Formula	Symmetry	Case	Theory	Remark	Result
C	Fd-3m	vacancy of C next to interstitial H, charge -2, Cs symmetry, local vibrational mode: the highest of 2, mainly a stretch of C-H	PBEsol at r2SCAN's lattice	may depend on the cell's size and k-points; rough, as the stretch pulls hard on its neighbours	harmonic wavenumber 2552 cm-1
a-InGaZnO4 terminated by OH at an areal density of 6.9 nm⁻²	-	band of the Ga-O stretch of O bonded to Ga and Mo (mixed with the Mo-O stretch of O bonded to Ga and Mo; the higher in wavenumber of 2 such; one mode per cell) at the reacting site after the step O-H* + O-MoO2Cl* → (O)2MoO2* + HCl (earlier: MoO2Cl2 binds at O-H and loses Cl as HCl), cell covering 1.2 square nanometres	GGA-PBEsol	such values missed their lab check in r2SCAN+rVV10; one small patch, and a learned potential made the glass; the product may have lower forms	harmonic wavenumber 510 cm-1
β-Si3N4(0001) with 6.0 NH2 and 6.0 NH per nm²	-	band of the antisymmetric N-H stretch of weakly hydrogen-bonded NH2 bonded to Hf and Si (one mode per cell) at the reacting site after the step N-H* + HfCl4 → N-HfCl3* + HCl, 1.5 nm² cell	r2SCAN+rVV10	such values missed their lab check in r2SCAN+rVV10; the product may have lower forms	harmonic wavenumber 3559 cm-1; harmonic wavenumber with D in place of H 2623 cm-1
Si0.5Ge0.5(100) in which the dimer Si carries OH and the dimer Ge carries H, alternating sides along the row	-	band of the rock of CH3 bonded to N (the 3rd highest in wavenumber of 3 such; 6 modes per cell) at the reacting site after the step O-H* + Hf(NMe2)4 → O-Hf(NMe2)3* + HNMe2, cell covering 1.2 square nanometres	GGA-PBEsol	one random arrangement of the alloy; the product may have lower forms	harmonic wavenumber (intensity-weighted mean) 1041 cm-1